Calculated properties

crystal; case; method; remark; segregation energy from a substitutional site in bulk Rh (negative if bound) [eV]
Co-doped Rh(111)/bcc Ta(110) coincidence interface; solute replaces Rh, solute–interface distance 1.2 Å, concentration 1 atom per 0.75 nm², surface meshes matched 6:5, azimuthal rotation 19.5°, epitaxial strains in Ta of -0.4% and -2.4%; r²SCAN; "not checked against measurements; an idealized interface, with no sites tried inside the Ta"; 0.12